Task: estimate the r2SCAN result for Be diffusing by the vacancy mechanism in hexagonal MoC (space group P-6m2, No. 187) (on the Mo sublattice, in a pair with one Mo vacancy) (remark: this method missed its lab check).
Answer: activation energy for diffusion with a frozen-in vacancy concentration 1.96 eV